Calculated properties

Calculations on the reaction Ru(dmbd)(CO)3 → C9H9O3Ru* + H* (by C-H scission; Ru(dmbd)(CO)3 = tricarbonyl(2,3-dimethylbutadiene)ruthenium) at a full inhibitor layer of ethanol (bound by EtOH → C2H5O* + ½ H2; 5.7 per nm²), less one molecule per cell, on Ru (0001), bare (1.57 nm² cell, gas at 10 Pa) with transition-state theory on r2SCAN+rVV10 (remark: not checked against measurements; an unconfirmed saddle; the inhibitors move aside, over an unknown barrier; with estimated vibrations) yield a log10 of the prefactor of the reaction from the adsorbed state in s⁻¹ (250 °C) of 11.7 and a log10 of the rate constant of the reaction from the adsorbed state in s⁻¹ (250 °C) of 0.6.

With r2SCAN+rVV10 on rescaled r2SCAN geometries, we obtain for F bound to the Si vacancy in ruthenium silicide (RuSi) (space group Pm-3m) (remark: not checked against measurements) a log10 of the vacancies per host atom needed to trap half of the F (100 °C) of -39.6, a log10 of the vacancies per host atom needed to trap half of the F (400 °C) of -22.1 and a log10 of the vacancies per host atom needed to trap half of the F (800 °C) of -14.0.

Calculations on the reaction NiCp(NO)* → Ni(cyclo[CCHCHCHCH])(NO)* + H* on Ni(111) with harmonic transition-state theory on rev-vdW-DF2 (remark: this method missed its lab check on barriers) yield a log10 of the forward rate constant in s⁻¹ (200 °C) of 6.3, a log10 of the forward rate constant in s⁻¹ (300 °C) of 7.5, a log10 of the forward rate constant in s⁻¹ (400 °C) of 8.3 and a log10 of the reaction probability per collision from the gas (300 °C) of 0.0.

Calculations on Hf-site La in monoclinic HfO2 (space group P21/c) (charge +2, spin 3/2, about C1 symmetry, nucleus: La with 7 O at 2.34 to 2.42 Å, part of the defect, 4.31 Å from the atom with the most spin) with DD-PBE0 on HSE06 geometries (remark: a lower, rearranged state exists; the isotropic part lacks core polarization) yield an isotropic ¹³⁹La hyperfine coupling a of 67.6 MHz and an axial ¹³⁹La hyperfine coupling b (A∥ = a + 2b) of -10.0 MHz.

Calculations on the recoil ejection of SiF3 from the surface of Si0.5Ge0.5(100)-(2×1), with one H on each dimer atom, then modified (added HF: 3.3 per nm²) (kick along the outward normal to the group SiF3 as a whole, which has 1 Si-Ge bond to the surface and whose Si lies 1.40 Å below the highest atom, 1.22 nm² cell at 0 K, one trajectory after a recoil of 4.517 eV) with r2SCAN molecular dynamics yield a kinetic energy of the SiF3 along the normal (at 16.3 fs) of 3.98 eV, a kinetic energy of the SiF3 along the normal (at 34.3 fs) of 3.03 eV, a kinetic energy of the SiF3 along the normal (at 55.3 fs) of 2.09 eV, a kinetic energy of the SiF3 along the normal (at 80.8 fs) of 1.28 eV, a kinetic energy of the SiF3 along the normal (at 115.3 fs) of 0.65 eV and a kinetic energy of the SiF3 along the normal (at 164.8 fs) of 0.33 eV.

With r2SCAN+rVV10, we obtain for a polar Pca2_1 Hf0.5Zr0.5O2(111) slab between the (0001) faces of two ruthenium electrodes shorted together (6 cation planes thick, ordered alloy, hcp Ru strained to fit the film, abrupt single-domain model, polarization counted from cubic fluorite, with 1/2 O added for each outermost cation at its top interface) (remark: not checked against measurements) a difference between the polarities in the two interfaces' mean electron barrier (polarized up minus down) of -0.03 eV, an energy difference between the polarities (polarized up minus down) of -0.53 J/m² and a voltage on the top electrode that makes both polarities equally stable (to first order) of 0.78 V.

Calculations on the reaction SiH2(g) + CH3* → CH2(SiH3)* (insertion in a surface bond) at a surface Si atom at a step's edge on otherwise H-passivated 4H-SiC(000-1) surface with bilayer-high steps (a neighbouring Si bears H, 2.62 nm² cell) with r2SCAN+rVV10 yield a Bader charge of the reacting C atom at the transition state of -0.96 e, a Bader charge of the reacting H atom at the transition state of -0.40 e and a Bader charge of the reacting Si atom at the transition state of 1.92 e.

Calculations on the gas-phase dissociative ionization e⁻ + TiCp2Cl2 → TiCp2Cl⁺ + Cl + 2 e⁻ with ωB97M-V//ωB97X-D3(BJ) (remark: not checked against measurements) yield a thermochemical threshold energy at 0 K of 9.86 eV.